DFT results

Q: What does PBEsol+D3(BJ) give for AlInGa2As4 [P-42m] (remark: doubtful: it includes the strain energy of another functional's geometry)?
A: The energy of mixing from AlGa3As4 and AlIn3As4 in the P-43m structure is 11.95 meV/atom.